First-principles data

We ran PBEsol on Rb3CsAg2Bi2 in Pm and found that its cell volume per atom is 39.3 Å^3/atom. We ran PBEsol on Rb2GeClBr3 in Immm and found that its softest optical mode frequency at q = 0 (negative if unstable) is -29.28 cm-1, its refractive index n (λ = 589 nm) is 2.440, its refractive index n (λ = 193 nm) is 1.748 and its 193 nm extinction coefficient is 0.617. We ran r²SCAN+D3(BJ) on TiSeS4 in P2/m (-3.6% biaxial strain in the (100) plane, other dimensions held) and found that its median of the optical transition energies is 2.569 eV, its elastic strain energy is 33.08 meV per atom and its mean in-plane stress σ_∥ (positive = tensile) is -7.597 GPa. We ran r²SCAN+D3(BJ) on antimony sesquioxide in P21/m and found that its electron effective mass m* is 1.53 mₑ.